DFT results

crystal & case & functional & remark & result \\
\hline
hydroxylated monoclinic HfO2(-111), with 2.3 terminal OH and 2.3 bridging OH per nm² & F atom (bonded to S; one of 5 alike) of intact adsorbed SF6, coverage 0.76 per nm² & PBEsol ΔSCF on r2SCAN+rVV10 geometries & its lab check passed, but had no case like this; less sure, as electrons probably drifted into a level that the hole pulls down & E$_B$(F 1s) (adsorbate-free surface E$_{vac}$ = 0, calibrated to one experimental line) 693.87 eV \\
amorphous SiO2 with 4.1 Si-CH3 per nm² & F atom (bonded to Si of the surface) of reacted XeF2 (split into Xe (with no bond to the surface), CH3F (with CH3 from the slab, with no bond to the surface) and F (on Si)), coverage 0.69 per nm² & HSE06 ΔSCF on r2SCAN+rVV10 geometries & its lab check passed, but had no case like this; one small patch, and a learned potential made the glass; other products may be lower & E$_B$(F 1s) (adsorbate-free surface E$_{vac}$ = 0, calibrated to one experimental line) 691.53 eV \\
Si(100)-(2×1) slab with one OH at the same end of every dimer in a row and one H at the opposite end & F atom (bonded to Si of the surface) of reacted NF3 (split into N (on Si) and 3 × F (on Si)), at a coverage of 0.85/nm² & HSE06 ΔSCF on r2SCAN+rVV10 geometries & other products may be lower & E$_B$(F 1s) (adsorbate-free surface E$_{vac}$ = 0, calibrated to one experimental line) 689.72 eV \\
hydroxylated α-Al2O3(0001), with 15.3 bridging OH per nm² & F atom (in F3Sn; bonded to Sn; accepting an H bond from O; one of 3 alike) of reacted SnF4 (split into F3HOSn (with OH from the slab, on O) and F (on Al)), coverage 0.73 per nm² & HSE06 ΔSCF on r2SCAN+rVV10 geometries & its lab check passed, but had no case like this; other products may be lower & E$_B$(F 1s) (adsorbate-free surface E$_{vac}$ = 0, calibrated to one experimental line) 689.31 eV \\
bare Cu(111) & F atom (bonded to 3 Cu of the surface; one of 3 alike) of reacted BrF3 (split into Br (on Cu) and 3 × F (on Cu)), coverage 1.14 per nm² & RPBE ΔSCF on r2SCAN+rVV10 geometries & its lab check passed, but had no case like this; other products may be lower & F 1s BE (vs. E$_F$, one-point calibration to experiment) 683.07 eV \\
bare W(110) slab & F atom (bonded to Hf) of intact adsorbed HfF4, at a coverage of 0.88/nm² & PBEsol ΔSCF on r2SCAN+rVV10 geometries & its lab check passed, but had no case like this & F 1s BE (vs. E$_F$, one-point calibration to experiment) 684.60 eV \\
clean β-Si$_3$N$_4$(0001) slab & F atom (in F4W; bonded to W, and to Si of the surface) of reacted WF6 (split into F4W (on N and Si) and 2 × F (on Si)), at a coverage of 0.67/nm² & HSE06 ΔSCF on r2SCAN+rVV10 geometries & its lab check passed, but had no case like this; the surface is metastable, as it has a lower form; other products may be lower & E$_B$(F 1s) (adsorbate-free surface E$_{vac}$ = 0, calibrated to one experimental line) 693.33 eV \\
bare RuAl(110) & F atom (in F5Mo; bonded to Mo, and to Al of the surface; F-Mo 2.06 Å, F-surface Al 1.84 Å) of reacted MoF6 (split into F5Mo (on Al and Ru) and F (on Al and Ru)), coverage 1.00 per nm² & PBEsol ΔSCF on r2SCAN+rVV10 geometries & its lab check passed, but had no case like this; other products may be lower & F 1s BE (vs. E$_F$, one-point calibration to experiment) 685.11 eV \\